First-principles data

Q: What does r2SCAN+rVV10 give for C2H2F3KO4S in P21/c?
A: The electron effective mass m<sub>e</sub>* at 22° to [101] is 0.72 m₀, the electron effective mass along the b axis is 0.84 m₀ and the electron effective mass m<sub>e</sub>* at 7° to [10−1] is 0.99 m₀.

Q: What does r2SCAN+rVV10 give for ScPSe<sub>3</sub>S in No. 2?
A: The electron effective mass in a direction tilted 23 degrees from the a axis is 0.61 m₀, the effective mass of electrons (22° from the normal to the a–c plane) is 0.87 m₀ and the m<sub>e</sub>* (24° from c*) is 2.5 m₀.

Task: estimate the r2SCAN+rVV10 result for InLiKBr<sub>3</sub> in No. 11.
Answer: electron effective mass along the b axis 0.87 m₀, electron effective mass along the a axis 3.1 m₀ and effective electron mass along c* 4.7 m₀

Task: estimate the r2SCAN+rVV10 result for AgCN<sub>4</sub>H<sub>4</sub> in No. 2.
Answer: electron mass in a direction 12° away from the perpendicular to the b–c plane 0.77 m₀, effective electron mass along a direction 12° from [010] 1.7 m₀ and m<sub>e</sub>* (17° from c*) 7.7 m₀

Task: estimate the r2SCAN+rVV10 result for ScGdS<sub>2</sub>I<sub>2</sub> in No. 25.
Answer: electron effective mass along the b axis 0.92 m₀, electron effective mass along the a axis 1.7 m₀ and electron mass parallel to the c-axis 14 m₀

Task: estimate the r2SCAN+U+rVV10 result for WCsBr<sub>6</sub> in No. 160.
Answer: electron eff. mass (ab plane) 2.9 m₀ and electron mass parallel to the c-axis 2.0 m₀

Task: estimate the DFT-r2SCAN result for Cs2BaTa2O7 in I4/mmm.
Answer: electron eff. mass (ab plane) 0.32 m₀

Q: What does DFT-r2SCAN give for FeCu<sub>2</sub>GeS<sub>4</sub> in No. 31?
A: The electron mass parallel to the c-axis is 13 m₀, the electron effective mass along the a axis is 13 m₀ and the electron effective mass along the b axis is 13 m₀.

Task: estimate the r2SCAN+rVV10 result for GePS in No. 52.
Answer: electron effective mass along the b axis 0.69 m₀, electron mass parallel to the c-axis 0.76 m₀ and electron effective mass along the a axis 2.3 m₀

Task: estimate the r2SCAN+rVV10 result for Np<sub>2</sub>H<sub>2</sub>I<sub>3</sub>Cl in No. 156.
Answer: electron eff. mass (ab plane) 1.4 m₀ and electron mass parallel to the c-axis 22 m₀

Q: What does r2SCAN+rVV10 give for SnHgI<sub>2</sub> in No. 160?
A: The electron eff. mass (ab plane) is 0.26 m₀ and the electron mass parallel to the c-axis is 0.55 m₀.

Q: What does r2SCAN+rVV10 give for RbAgPtCl6 in P312?
A: The electron eff. mass (ab plane) is 7.0 m₀ and the electron mass parallel to the c-axis is 4.7 m₀.